Calculated properties

The etch step (*Si)Si(OH)3 + H2O(g) + H2O(g) → *SiH + H2O(g) + Si(OH)4(g) (H2O breaking the last Si-Si back bond, with a second H2O as the proton's relay; once the site has reacted with 2 H2O) on (110)-oriented silicon in which every top surface atom carries one H atom (cell area 1.25 nm²) was studied in HSE06-D3(BJ)//r2SCAN+rVV10 (remark: r2SCAN+rVV10 missed its lab check on barriers; a lower path may exist; in some methods the barrier is that of a needless saddle; may include the relief of strain in an etched pit; the relay never takes the proton), where its back-reaction barrier from an intermediate equals 3.45 eV. Within rev-vdW-DF2//r2SCAN+rVV10, the etch step ClF3(g) → ClF2 (on 1 In and 1 O) + F (on 2 In) (ClF3 breaking its Cl-F bond) on In$_2$O$_3$(111) (bixbyite, Ia-3, clean surface) (cell area 1.78 nm²) (remark: not checked against measurements; a lower path may exist) is found to have a reverse barrier of 2.08 eV. The etch step (*N)2SiF2 + HF(g) + HF(g) → (*N)SiF3 + *NH + HF(g) (HF breaking the Si-N back bond, with a second HF as the proton's relay; once the site has reacted with 1 HF; the site also has a dative bond to *NH2) on β-Si3N4(0001) with 6.0 NH2 and 6.0 NH per nm² (1.50 nm² cell) was studied in r2SCAN+rVV10 (remark: this method missed its lab check on barriers; a barrierless path may exist; a higher saddle may lie on the way; a lower path may exist; the saddle covers only a later part of the step; the saddle covers only part of the step), where its reverse barrier height referenced to the adsorbed products equals 0.76 eV. V_O near the a-La$_2$O$_3$/a-SiO$_2$ interface (1.2 Å into the amorphous SiO2 from interface 1, total charge +1, reaction: Si-H-Si → Si-Si + H on a nearby anion) was studied in HSE06 (remark: one path at one site in one model; the products have a lower arrangement; not checked against measurements), where its reverse barrier equals 1.92 eV and its energy difference between final and initial states, E$_f$ − E$_i$ equals 0.10 eV. Within ωB97M-V//r2SCAN+rVV10, the reaction O-H* + BCl3 → O-BCl2* + HCl (first ligand exchange) on OH-terminated amorphous SiO$_2$ (4.1 OH/nm²) (1.45 nm² supercell) (remark: r2SCAN+rVV10 missed its lab check on barriers; one patch of a glass that a learned potential made) is found to have a reverse activation energy, taken as the largest rise from a minimum to a saddle point of 0.44 eV. The reaction WF6 → WF5* + F* (dissociative adsorption) on Ru(0001) surface, no adsorbates or surface termination groups (1.01 nm² supercell) was studied in r2SCAN+rVV10 (remark: this method missed its lab check on barriers; a higher saddle may lie on the way; the saddle covers only a later part of the step; the saddle covers only part of the step), where its reverse barrier equals 0.23 eV. Within HSE06-D3(BJ)//r2SCAN+rVV10, the etch step *InCl2 + Cl2(g) → *InCl2-Cl + Cl (on 1 P), where Cl is shared with In (Cl2 splitting its Cl-Cl bond; once the site has reacted with 2 Cl2) on bare (110) facet of InP (1.47 nm² supercell) (remark: not checked against measurements; a barrierless path may exist; a higher saddle may lie on the way; a lower path may exist; the reference surface relaxed to a lower form; the saddle covers only a later part of the step; the saddle covers only part of the step) is found to have a reverse barrier of 0.15 eV. an O vacancy near the interface of amorphous SiO2 on β-Ga2O3(-201) (1.7 Å into the β-Ga2O3 from interface 1, total charge +2, reaction: H in the O vacancy + H on a nearby anion → the vacancy + H2) was studied in HISS (remark: one path at one site in one model; not checked against measurements), where its reverse barrier equals 0.61 eV. silicon dangling bond with two Si neighbors and one O neighbor, near the interface between Si(001) and HfO$_2$ (0.4 Å into the Si from interface 1, the upper (001) face of Si against HfO2, total charge 0, reaction: Si• + NH3 → Si-NH2 + H) was studied in LC-ωPBE (remark: one path at one site in one model; the bonds that change differ from those named; the released atom ends up bonded, not free; the products have a lower arrangement; not checked against measurements), where its reverse barrier equals 0.56 eV. Within RPBE, a Si dangling bond (backed by two Si and one Ge, a model of the Pb1 centre) near the interface of SiO$_2$ on Si$_{0.5}$Ge$_{0.5}$(001) with the in-plane lattice parameter of the Si$_{0.5}$Ge$_{0.5}$ fixed to that of Si (1.0 Å into the Si0.5Ge0.5 from interface 1, total charge 0, reaction: Si• + H2O → Si-OH + H) (remark: one path at one site in one model; the released atom ends up bonded, not free; an end point may not be fully relaxed; the products have a lower arrangement; the end differs between HSE06 and r2SCAN; not checked against measurements) is found to have a reverse barrier of 0.96 eV and an energy difference between final and initial states, E$_f$ − E$_i$ of 0.91 eV. a Ge dangling bond (O_3≡Ge•) near the nitrided GeO$_2$/Ge(001) interface (5.1 Å into the amorphous GeO2 from interface 1, total charge 0, reaction: Ge• + HF → Ge-F + H) was studied in LC-ωPBE (remark: one path at one site in one model; the released atom ends up bonded, not free; an end point may not be fully relaxed; more than one step, with one saddle converged; the path dips below its end; not checked against measurements), where its reverse barrier equals 1.87 eV. silicon dangling bond with two Si neighbors and one O neighbor, near the interface between Si(001) and Al$_2$O$_3$ (0.6 Å into the Si from interface 2, the lower (001) face of Si against Al2O3, total charge 0, reaction: Si-F + H2O → Si-OH + HF) was studied in HISS (remark: one path at one site in one model; an end point may not be fully relaxed; the path dips below its end; not checked against measurements), where its reverse barrier equals 0.65 eV and its energy difference between final and initial states, E$_f$ − E$_i$ equals 1.41 eV. an O-vacancy defect near the Al-doped HfO$_2$/SiO$_2$/Si(001) interfaces (2.3 Å into the amorphous SiO2 from interface 2, the first interface of SiO2 with HfO2, total charge 0, reaction: Si-Si + H2 → Si-H + H-Si) was studied in HSE06 (remark: one path at one site in one model; an end point may not be fully relaxed; not checked against measurements), where its reverse barrier equals 2.78 eV. The reaction Si2H6(g) → SiH3* + SiH3* (dissociative adsorption; SiH3 goes to the In atom and SiH3 to the As atom) at a threefold atom at the trench's edge and the dimer atom that it bears (bare In and bare As) on clean InAs(001) beta2(2x4) (2.96 nm² supercell) was studied in rev-vdW-DF2//r2SCAN+rVV10 (remark: r2SCAN+rVV10 missed its lab check on barriers; the path's product lies well above the lowest), where its reverse barrier equals 0.79 eV.